First-principles data

With WC, we obtain for RbNaCdTe2 (I-4m2) a mean electron mass of 0.14 m_e.

Calculations on TaRh (P4/mmm) (on the lattice of VRh) with r2SCAN+rVV10 yield a computed band gap of 0.00 eV. As measured, unstrained TaRh (phase not stated) has a band gap of 0 eV (a metal, no gap).

With DFT (PBEsol), we obtain for RbK2H3 (Immm) a computed smallest direct gap of 2.673 eV.

Calculations on hexagonal dicobalt germanide (P63/mmc) with DFT-LDA yield a computed band gap of 0.00 eV. Measurements on Co2Ge (P63/mmc) find a band gap of 0 eV (hexagonal, metallic, no gap).